| compound | symmetry | system | theory | remark | Li 1s binding energy minus that of lithium substituting for hafnium in charge state -3 [eV] |
|---|---|---|---|---|---|
| monoclinic HfO2 | P21/c | N on O's site next to interstitial Li, charge 0, on the O site with 4 Hf at 2.14 to 2.25 Å, atom: Li with 4 O at 1.82 to 2.15 Å, 1 N at 2.09 Å and 3 Hf at 2.40 to 2.81 Å, part of the defect | PBEsol ΔSCF on r2SCAN geometries | such values missed their lab check, which had only other elements | 0.47 |